BaSeBr in Immm, orthorhombic, ε_[010] = -1.5%, uniaxial by HSE → computed smallest direct gap 2.779 eV
LaBiO₂Se in I4mm, tetragonal by r²SCAN → average electron effective mass 0.28 m_e
BaSrZnTeO₆ in Cm, monoclinic by SG4 → average electron effective mass 0.26 m_e
BSe in R3̄m, rhombohedral by r2SCAN+D3(BJ) (remark: doubtful: two programs disagree under rev-vdW-DF2) → lattice thermal conductivity κL along c at room temperature 3.832 W m-1 K-1